With SCAN+rVV10, we obtain for sulfur incorporated on the oxygen sublattice (2-fold site) in CdPtRh2O6 [Cmmm] (1 of 24 replaced) an average DOS within approximately ±0.4 eV of the Fermi level of 0.581 states/eV per atom.
With rVV10, we obtain for chlorine incorporated on the selenium sublattice in a sheet of ordered PdTeSe0.5S0.5 (1 of 4 replaced) an average DOS within approximately ±0.4 eV of the Fermi level of 0.519 states/eV per atom.
Calculations on a neutral missing rhodium atom (site 2 of 4) in Rh8Pt3 [C2/m] (33-atom host supercell) with HSE06 yield an average DOS within approximately ±0.4 eV of the Fermi level of 0.982 states/eV per atom.
With N12, we obtain for zinc incorporated on the tungsten sublattice in orthorhombic WP2 (1 of 12 replaced) an average DOS within approximately ±0.4 eV of the Fermi level of 0.240 states/eV per atom.
Calculations on a neutral missing nitrogen atom (site 3 of 3) in Hf4ZrC2N3 [I4mm] (50-atom host supercell) with HISS yield an average DOS within approximately ±0.4 eV of the Fermi level of 0.198 states/eV per atom.
With r2SCAN, we obtain for a neutral missing platinum atom in PtPd3Sb [C2/m] (30-atom host supercell) an average DOS within approximately ±0.4 eV of the Fermi level of 0.605 states/eV per atom.
Calculations on 4H(a)-TaSe2 with optB86b-vdW yield an average DOS within approximately ±0.4 eV of the Fermi level of 0.675 states/eV per atom.
Calculations on arsenic incorporated on the silicon sublattice in HfMnSi [Pnma] (dopant: As, 12.5%) with PBEsol yield an average DOS within approximately ±0.4 eV of the Fermi level of 0.692 states/eV per atom, a net magnetic moment of the simulation cell (spin only) of 12.08 μ_B and a highest spin magnetic moment among all atomic sites of 1.728 μ_B.
With LDA, we obtain for tin incorporated on the indium sublattice in ordered In0.5Ga0.5P0.5Sb0.5 [P3m1] (dopant: Sn, 25%) an average DOS within approximately ±0.4 eV of the Fermi level of 0.256 states/eV per atom.
Calculations on Ti substituting for V (next to 8 V) in V8Rh [I4/mmm] (1 in 24) with HSE06 yield an average DOS within approximately ±0.4 eV of the Fermi level of 0.838 states/eV per atom.
With PBEsol, we obtain for a neutral gallium-on-iron antisite in FeCoGaSi [F-43m] (32-atom host supercell) an average DOS within approximately ±0.4 eV of the Fermi level of 0.583 states/eV per atom, an electron spin polarization in an energy window around EF of 12.96 %, a net magnetic moment of the simulation cell (spin only) of 2.078 μ_B and a highest spin magnetic moment among all atomic sites of 0.233 μ_B.
Calculations on a neutral palladium-on-tungsten antisite in MgWPd6 [P4/mmm] (32-atom host supercell) with PBEsol yield an average DOS within approximately ±0.4 eV of the Fermi level of 0.664 states/eV per atom.
Calculations on Sc substituting for Fe in FeSi2 [P4/mmm] (25% Sc) with r2SCAN yield an average DOS within approximately ±0.4 eV of the Fermi level of 0.297 states/eV per atom, an electron spin polarization in an energy window around EF of 60.55 %, a net magnetic moment of the simulation cell (spin only) of 4.986 μ_B and a highest spin magnetic moment among all atomic sites of 1.690 μ_B.
With HSE06, we obtain for a neutral aluminum-on-titanium antisite in TiAl3 [R-3m] (36-atom host supercell) an average DOS within approximately ±0.4 eV of the Fermi level of 0.335 states/eV per atom.
With vdW-DF-C09, we obtain for a neutral rhodium-on-antimony antisite in RhGaSb [F-43m] (24-atom host supercell) an average DOS within approximately ±0.4 eV of the Fermi level of 0.477 states/eV per atom.
Calculations on MnFe6Ge6 [P6/mmm] with v2-sregTM yield an average DOS within approximately ±0.4 eV of the Fermi level of 0.616 states/eV per atom, an electron spin polarization in an energy window around EF of -33.85 % and a highest spin magnetic moment among all atomic sites of 3.621 μ_B.
Calculations on zinc incorporated on the indium sublattice (12-fold site) in YAgIn5 [P4/mmm] (1 of 20 replaced) with vdW-DF-cx yield an average DOS within approximately ±0.4 eV of the Fermi level of 0.417 states/eV per atom.
Calculations on Mg3Cu2In2 [P2/m] with r2SCAN yield an average DOS within approximately ±0.4 eV of the Fermi level of 0.311 states/eV per atom.
With PBEsol, we obtain for Zn substituting for Ir in Mn2IrCo2PtAl2 [P-4m2] (1 in 4) an average DOS within approximately ±0.4 eV of the Fermi level of 0.430 states/eV per atom, an electron spin polarization in an energy window around EF of 56.14 %, a net magnetic moment of the simulation cell (spin only) of 35 μ_B and a highest spin magnetic moment among all atomic sites of 3.128 μ_B.
With AM05, we obtain for strontium incorporated on the barium sublattice in Ba2Pd3Ga4Sn [C222] (1 of 6 replaced) an average DOS within approximately ±0.4 eV of the Fermi level of 0.490 states/eV per atom.
Calculations on a neutral molybdenum-on-vanadium antisite (next to 4 Mo, 4 Pd and 6 V) in V3Mo2Pd [P4/mmm] (24-atom host supercell) with HISS yield an average DOS within approximately ±0.4 eV of the Fermi level of 0.580 states/eV per atom.
Calculations on nickel incorporated on the aluminum sublattice in Ti3AlC [R-3m] (1 of 7 replaced) with LDA yield an average DOS within approximately ±0.4 eV of the Fermi level of 0.687 states/eV per atom.
Calculations on the neutral gallium self-interstitial in SrAg2GaSn [Imm2] (25-atom host supercell) with HISS yield an average DOS within approximately ±0.4 eV of the Fermi level of 0.279 states/eV per atom.
With r2SCAN, we obtain for a neutral Hf vacancy (14-fold site) in Hf3ZrMn2 [P4/mmm] (24-atom cell) an average DOS within approximately ±0.4 eV of the Fermi level of 1.040 states/eV per atom, an electron spin polarization in an energy window around EF of -16.32 %, a net magnetic moment of the simulation cell (spin only) of 23.07 μ_B and a highest spin magnetic moment among all atomic sites of 3.330 μ_B.
With vdW-DF-cx, we obtain for IrRhCoAl3 [P4mm] an average DOS within approximately ±0.4 eV of the Fermi level of 0.300 states/eV per atom, an electron spin polarization in an energy window around EF of 7.70 % and a highest spin magnetic moment among all atomic sites of 0.295 μ_B.
Calculations on PdNi3GeSi3 [Pm] with r2SCAN+SOC yield an average DOS within approximately ±0.4 eV of the Fermi level of 0.294 states/eV per atom.
With r2SCAN, we obtain for neutral hydrogen at an interstitial site in PdNb2S6 [C2/m] (27-atom host supercell) an average DOS within approximately ±0.4 eV of the Fermi level of 0.168 states/eV per atom.
Calculations on a substitutional cobalt impurity in Ir (dopant: Co, 6.25%) with PBEsol (remark: doubtful: the k-mesh, or the interpolation on it, may be too coarse) yield an average DOS within approximately ±0.4 eV of the Fermi level of 0.975 states/eV per atom.
Calculations on a neutral strontium-on-indium antisite in SrInBi2 [P4/mmm] (32-atom host supercell) with MS-PBEl yield an average DOS within approximately ±0.4 eV of the Fermi level of 0.457 states/eV per atom.
With r2SCAN, we obtain for a neutral missing aluminum atom in Pd3Al [P4/mbm] (32-atom host supercell) an average DOS within approximately ±0.4 eV of the Fermi level of 0.659 states/eV per atom.
With r2SCAN-L, we obtain for a neutral molybdenum-on-titanium antisite in TiMoCN [P6_3mc] (32-atom host supercell) an average DOS within approximately ±0.4 eV of the Fermi level of 0.518 states/eV per atom, an electron spin polarization in an energy window around EF of -5.09 %, a net magnetic moment of the simulation cell (spin only) of 5.777 μ_B and a highest spin magnetic moment among all atomic sites of 0.567 μ_B.
With r2SCAN+SOC, we obtain for a neutral missing copper atom (6-fold site) in Cu7BiO12 [Im-3] (40-atom host supercell) an average DOS within approximately ±0.4 eV of the Fermi level of 0.465 states/eV per atom.